First-principles data

Task: estimate the HSE06+SOC result for electrons in ZrRu3C (space group Pm-3m).
Answer: 900 K Seebeck coefficient when doped to 1e+18 carriers per cubic centimeter 1 uV/K, 900 K Seebeck coefficient when doped to 1e+19 carriers per cubic centimeter 1 uV/K, 900 K Seebeck coefficient when doped to 1e+20 carriers per cubic centimeter 1 uV/K and 900 K Seebeck coefficient when doped to 1e+21 carriers per cubic centimeter -1 uV/K

Q: What does r2SCAN+SOC give for hole carriers in CsAuNH₃ (space group C2/c, no. 15) (remark: The undoped crystal's own electrons and holes change the coefficient by 10 μV/K or more up to 10¹⁸ per cm³ at 900 K, and the second set's often at heavier doping and lower temperature too. Those values hang on the gap, and on giving electrons and holes the same relaxation time. r2SCAN usually makes a gap too narrow. HSE06 gives these bands a gap of 1.08 eV)?
A: The 900 K Seebeck coefficient when doped to 1e+18 carriers per cubic centimeter is 526 uV/K, the 900 K Seebeck coefficient when doped to 1e+19 carriers per cubic centimeter is 429 uV/K, the 900 K Seebeck coefficient when doped to 1e+20 carriers per cubic centimeter is 234 uV/K and the 900 K Seebeck coefficient when doped to 1e+21 carriers per cubic centimeter is 77 uV/K.

Task: estimate the r2SCAN+SOC result for electrons in Zr2Be17 (space group R-3m) (remark: The undoped crystal's own electrons and holes change the coefficient by 10 μV/K or more up to 10²¹ per cm³ at 300 K, up to 10²¹ at 600 K and up to 10²¹ at 900 K, and the second set's often at heavier doping and lower temperature too. Those values, of which some even have their sign reversed, hang on the overlap, and on giving electrons and holes the same relaxation time).
Answer: 900 K Seebeck coefficient when doped to 1e+18 carriers per cubic centimeter 5 uV/K, 900 K Seebeck coefficient when doped to 1e+19 carriers per cubic centimeter 5 uV/K, 900 K Seebeck coefficient when doped to 1e+20 carriers per cubic centimeter 5 uV/K and 900 K Seebeck coefficient when doped to 1e+21 carriers per cubic centimeter 4 uV/K

Task: estimate the HSE06+SOC result for electron carriers in CsClO₃ (space group R3m, no. 160).
Answer: 900 K Seebeck coefficient when doped to 1e+18 carriers per cubic centimeter -756 uV/K, 900 K Seebeck coefficient when doped to 1e+19 carriers per cubic centimeter -558 uV/K, 900 K Seebeck coefficient when doped to 1e+20 carriers per cubic centimeter -362 uV/K and 900 K Seebeck coefficient when doped to 1e+21 carriers per cubic centimeter -183 uV/K

Q: What does HSE06+SOC give for hole carriers in 1T-HfTe₂?
A: The 900 K Seebeck coefficient when doped to 1e+18 carriers per cubic centimeter is -41 uV/K, the 900 K Seebeck coefficient when doped to 1e+19 carriers per cubic centimeter is -40 uV/K, the 900 K Seebeck coefficient when doped to 1e+20 carriers per cubic centimeter is -29 uV/K and the 900 K Seebeck coefficient when doped to 1e+21 carriers per cubic centimeter is 37 uV/K.

Q: What does r2SCAN+SOC give for hole carriers in ZrK₂Ge₂O₇ (space group C2/c, no. 15)?
A: The 900 K Seebeck coefficient when doped to 1e+18 carriers per cubic centimeter is 843 uV/K, the 900 K Seebeck coefficient when doped to 1e+19 carriers per cubic centimeter is 645 uV/K, the 900 K Seebeck coefficient when doped to 1e+20 carriers per cubic centimeter is 446 uV/K and the 900 K Seebeck coefficient when doped to 1e+21 carriers per cubic centimeter is 250 uV/K.

Q: What does r2SCAN+SOC give for hole carriers in CaSr₈P₆ (space group R3̄, no. 148) (remark: The undoped crystal's own electrons and holes change the coefficient by 10 μV/K or more up to 10¹⁸ per cm³ at 900 K, and the second set's often at heavier doping and lower temperature too. Those values hang on the gap, and on giving electrons and holes the same relaxation time. r2SCAN usually makes a gap too narrow. HSE06 gives these bands a gap of 1.23 eV)?
A: The 900 K Seebeck coefficient when doped to 1e+18 carriers per cubic centimeter is 486 uV/K, the 900 K Seebeck coefficient when doped to 1e+19 carriers per cubic centimeter is 410 uV/K, the 900 K Seebeck coefficient when doped to 1e+20 carriers per cubic centimeter is 221 uV/K and the 900 K Seebeck coefficient when doped to 1e+21 carriers per cubic centimeter is 70 uV/K.

Q: What does r2SCAN+SOC give for electrons in Tb2O2Te (space group I4/mmm)?
A: The 900 K Seebeck coefficient when doped to 1e+18 carriers per cubic centimeter is -724 uV/K, the 900 K Seebeck coefficient when doped to 1e+19 carriers per cubic centimeter is -534 uV/K, the 900 K Seebeck coefficient when doped to 1e+20 carriers per cubic centimeter is -336 uV/K and the 900 K Seebeck coefficient when doped to 1e+21 carriers per cubic centimeter is -135 uV/K.